DFT results

- C₈H₇NO₃ [Pc]: r2SCAN+rVV10 electrons per atom (filled shells, C 2p) 2.6, band centre from the valence band top (filled shells, C 2p) -4.90 eV, electrons per atom (filled shells, H 1s) 0.6, band centre from the valence band top (filled shells, H 1s) -6.19 eV, electrons per atom (filled shells, O 2p) 4.7, band centre from the valence band top (filled shells, O 2p) -3.76 eV
- Hf2Pt9Al [P4/mmm]: r2SCAN electrons per atom (filled shells, Hf 5d) 2.9, band centre from the Fermi level (filled shells, Hf 5d) -3.99 eV, electrons per atom (filled shells, Pt 5d) 9.0, band centre from the Fermi level (filled shells, Pt 5d) -3.71 eV, electrons per atom (filled shells, Al 3p) 2.1, band centre from the Fermi level (filled shells, Al 3p) -5.05 eV
- VMnGa₂ [P4/mmm]: r2SCAN electrons per atom (filled shells, Ga 4p) 2.5, band centre from the Fermi level (filled shells, Ga 4p) -3.93 eV
- Y₃Ga₅SnO₁₄ [P321]: r2SCAN electrons per atom (filled shells, Y 4d) 1.1, band centre from the valence band top (filled shells, Y 4d) -2.22 eV, electrons per atom (filled shells, Ga 4s) 0.5, band centre from the valence band top (filled shells, Ga 4s) -5.07 eV, electrons per atom (filled shells, Ga 4p) 0.8, band centre from the valence band top (filled shells, Ga 4p) -2.99 eV
- Ba₃NbV₂O₉ [Cm]: r2SCAN+U electrons per atom (filled shells, Ba 5p) 5.9, band centre from the valence band top (filled shells, Ba 5p) -11.53 eV, electrons per atom (filled shells, Nb 4d) 2.6, band centre from the valence band top (filled shells, Nb 4d) -4.83 eV, electrons per atom (filled shells, V 3d) 3.1, band centre from the valence band top (filled shells, V 3d) -2.92 eV
- NpPt [Cmcm]: r2SCAN electrons per atom (filled shells, Np 6d) 2.3, band centre from the Fermi level (filled shells, Np 6d) -2.95 eV, electrons per atom (filled shells, Np 5f) 4.1, band centre from the Fermi level (filled shells, Np 5f) -0.85 eV, electrons per atom (filled shells, Pt 5d) 8.8, band centre from the Fermi level (filled shells, Pt 5d) -3.68 eV
- hemihedrite (Pb₁₀ZnCr₆Si₂O₃₂F₂): r2SCAN electrons per atom (filled shells, Cr 3d) 3.9, band centre from the valence band top (filled shells, Cr 3d) -3.98 eV, electrons per atom (filled shells, Si 3p) 0.9, band centre from the valence band top (filled shells, Si 3p) -3.61 eV, electrons per atom (filled shells, O 2p) 4.8, band centre from the valence band top (filled shells, O 2p) -2.44 eV
- Sr₂Fe₄CP₃ [Amm2]: r2SCAN electrons per atom (filled shells, Fe 3d) 6.8, band centre from the Fermi level (filled shells, Fe 3d) -2.84 eV, electrons per atom (filled shells, C 2p) 3.6, band centre from the Fermi level (filled shells, C 2p) -4.02 eV, electrons per atom (filled shells, P 3p) 4.2, band centre from the Fermi level (filled shells, P 3p) -4.15 eV
- La6CuIn2 [P-62m]: r2SCAN electrons per atom (filled shells, La 5d) 2.2, band centre from the Fermi level (filled shells, La 5d) -1.16 eV, electrons per atom (filled shells, La 4f) 0.1, band centre from the Fermi level (filled shells, La 4f) -0.80 eV, electrons per atom (filled shells, Cu 3d) 9.6, band centre from the Fermi level (filled shells, Cu 3d) -3.36 eV
- Ba₃Ag₂In₉ [Immm]: r2SCAN electrons per atom (filled shells, In 5p) 2.4, band centre from the Fermi level (filled shells, In 5p) -2.50 eV
- URu6P4 [P-6m2]: r2SCAN electrons per atom (filled shells, U 6d) 2.8, band centre from the Fermi level (filled shells, U 6d) -3.74 eV, electrons per atom (filled shells, U 5f) 2.9, band centre from the Fermi level (filled shells, U 5f) -0.93 eV, electrons per atom (filled shells, Ru 4d) 7.3, band centre from the Fermi level (filled shells, Ru 4d) -2.93 eV
- Ca₂RhCuSn₄ [Amm2]: r2SCAN electrons per atom (filled shells, Rh 4d) 8.6, band centre from the Fermi level (filled shells, Rh 4d) -2.50 eV, electrons per atom (filled shells, Cu 3d) 9.7, band centre from the Fermi level (filled shells, Cu 3d) -3.55 eV, electrons per atom (filled shells, Sn 5s) 1.6, band centre from the Fermi level (filled shells, Sn 5s) -7.53 eV